K2S2O7 (#15); r2SCAN; shear modulus G 12.6 GPa; elastic modulus 32.7 GPa; ν 0.30; theoretical density 2.58 g/cm3; modulus of hydrostatic compression 25.5 GPa; A^U 1.8; vs lab value: density = 2.512 g/cm³ (298 K)
MgTa2N4 (#63); r2SCAN; shear modulus G 93.4 GPa; elastic modulus 245 GPa; ν 0.31; theoretical density 9.45 g/cm3; modulus of hydrostatic compression 216 GPa; A^U 3.0
C4H6BF4LiO2 (#19); r2SCAN+rVV10; shear modulus G 5.3 GPa; elastic modulus 13.8 GPa; ν 0.29; theoretical density 1.74 g/cm3; modulus of hydrostatic compression 11.0 GPa; A^U 2.2
NbCoNiRu (Pmmm); r2SCAN; shear modulus G 112 GPa; elastic modulus 287 GPa; ν 0.29; theoretical density 9.94 g/cm3; modulus of hydrostatic compression 224 GPa; A^U 0.83
La5MgRe3O16 (#2); r2SCAN; shear modulus G 66.7 GPa; elastic modulus 174 GPa; ν 0.31; theoretical density 7.91 g/cm3; modulus of hydrostatic compression 147 GPa; A^U 0.27
Sr2PtCu3 (#25); r2SCAN; shear modulus G 27.3 GPa; elastic modulus 71.3 GPa; ν 0.30; theoretical density 7.00 g/cm3; modulus of hydrostatic compression 58.3 GPa; A^U 0.15
ScCuGe (#186); r2SCAN; shear modulus G 76.0 GPa; elastic modulus 186 GPa; ν 0.22; theoretical density 6.15 g/cm3; modulus of hydrostatic compression 110 GPa; A^U 0.09
NbPd6Al (#123); r2SCAN; shear modulus G 88.2 GPa; elastic modulus 230 GPa; ν 0.31; theoretical density 10.6 g/cm3; modulus of hydrostatic compression 198 GPa; A^U 0.41
SrNiZr2N4 (#63); r2SCAN; shear modulus G 102 GPa; elastic modulus 255 GPa; ν 0.26; theoretical density 6.16 g/cm3; modulus of hydrostatic compression 174 GPa; A^U 0.19
WFePt4 (#123); r2SCAN; shear modulus G 98.5 GPa; elastic modulus 262 GPa; ν 0.33; theoretical density 19 g/cm3; modulus of hydrostatic compression 255 GPa; A^U 0.45
K2S3 (#36); r2SCAN+rVV10; shear modulus G 12.2 GPa; elastic modulus 30.9 GPa; ν 0.26; theoretical density 2.20 g/cm3; modulus of hydrostatic compression 21.2 GPa; A^U 0.33; vs lab value: density = 2.102 g/cm³
TmPd2Si (#62); r2SCAN; shear modulus G 55.8 GPa; elastic modulus 148 GPa; ν 0.33; theoretical density 9.99 g/cm3; modulus of hydrostatic compression 142 GPa; A^U 0.17
Ti2Ir3Zn2 (#12); r2SCAN; shear modulus G 69.7 GPa; elastic modulus 183 GPa; ν 0.31; theoretical density 12.8 g/cm3; modulus of hydrostatic compression 146 GPa; A^U 1.3
HfMoAs (#189); r2SCAN; shear modulus G 107 GPa; elastic modulus 271 GPa; ν 0.27; theoretical density 11.5 g/cm3; modulus of hydrostatic compression 196 GPa; A^U 0.10
Y6PtAs2S3 (C2/m); r2SCAN; shear modulus G 48.5 GPa; elastic modulus 122 GPa; ν 0.26; theoretical density 5.86 g/cm3; modulus of hydrostatic compression 84.1 GPa; A^U 0.65
Bi2O2(SeO4) (#68); r2SCAN; shear modulus G 41.6 GPa; elastic modulus 111 GPa; ν 0.33; theoretical density 7.86 g/cm3; modulus of hydrostatic compression 108 GPa; A^U 0.12
SrSc4S6 (Cmcm); r2SCAN; shear modulus G 47.4 GPa; elastic modulus 119 GPa; ν 0.25; theoretical density 3.43 g/cm3; modulus of hydrostatic compression 79.1 GPa; A^U 0.29
MgMnRh2 (Fm-3m); r2SCAN; shear modulus G 79.1 GPa; elastic modulus 202 GPa; ν 0.28; theoretical density 8.33 g/cm3; modulus of hydrostatic compression 152 GPa; A^U 0.53
CuGaTeSe (#9); r2SCAN+rVV10; shear modulus G 30.1 GPa; elastic modulus 78.1 GPa; ν 0.30; theoretical density 5.85 g/cm3; modulus of hydrostatic compression 64.6 GPa; A^U 0.76
SrGaSn (#156); r2SCAN; shear modulus G 31.5 GPa; elastic modulus 75.9 GPa; ν 0.21; theoretical density 5.30 g/cm3; modulus of hydrostatic compression 41.1 GPa; A^U 0.62
SrGe3 (#139); r2SCAN; shear modulus G 34.4 GPa; elastic modulus 84.0 GPa; ν 0.22; theoretical density 5.57 g/cm3; modulus of hydrostatic compression 50.2 GPa; A^U 0.13
Ti6Ir5Zn (#12); r2SCAN; shear modulus G 75.8 GPa; elastic modulus 204 GPa; ν 0.34; theoretical density 12.2 g/cm3; modulus of hydrostatic compression 217 GPa; A^U 0.58
YAgP2S6 (#163); r2SCAN+rVV10; shear modulus G 14.8 GPa; elastic modulus 37.8 GPa; ν 0.28; theoretical density 3.34 g/cm3; modulus of hydrostatic compression 23.7 GPa; A^U 1.8
WCrRh6 (#123); r2SCAN; shear modulus G 164 GPa; elastic modulus 409 GPa; ν 0.25; theoretical density 12.8 g/cm3; modulus of hydrostatic compression 269 GPa; A^U 0.34
Ca2AgIrO6 (P1); r2SCAN; shear modulus G 33.9 GPa; elastic modulus 91.1 GPa; ν 0.35; theoretical density 6.11 g/cm3; modulus of hydrostatic compression 89.3 GPa; A^U 0.94
LaZrNi2Ge2 (#164); r2SCAN; shear modulus G 61.7 GPa; elastic modulus 157 GPa; ν 0.27; theoretical density 7.42 g/cm3; modulus of hydrostatic compression 115 GPa; A^U 0.36
BaBe2(BO3)2 (Fddd); r2SCAN; shear modulus G 39.8 GPa; elastic modulus 105 GPa; ν 0.32; theoretical density 3.78 g/cm3; modulus of hydrostatic compression 82.4 GPa; A^U 2.6
Sr3InRhO6 (#167); r2SCAN; shear modulus G 64.4 GPa; elastic modulus 164 GPa; ν 0.27; theoretical density 6.26 g/cm3; modulus of hydrostatic compression 120 GPa; A^U 0.24
Ta2Mn3Ru (#194); r2SCAN; shear modulus G 111 GPa; elastic modulus 276 GPa; ν 0.24; theoretical density 12.2 g/cm3; modulus of hydrostatic compression 176 GPa; A^U 0.04
Cs3CoBr5 (#140); r2SCAN+U+rVV10; shear modulus G 8.4 GPa; elastic modulus 21.1 GPa; ν 0.26; theoretical density 4.19 g/cm3; modulus of hydrostatic compression 14.3 GPa; A^U 0.77
Sr2CuGe2 (C2/m); r2SCAN; shear modulus G 29.6 GPa; elastic modulus 73.6 GPa; ν 0.24; theoretical density 5.03 g/cm3; modulus of hydrostatic compression 47.0 GPa; A^U 0.47
LaCoNiGe2 (I-4m2); r2SCAN; shear modulus G 68.6 GPa; elastic modulus 170 GPa; ν 0.24; theoretical density 7.67 g/cm3; modulus of hydrostatic compression 110 GPa; A^U 0.20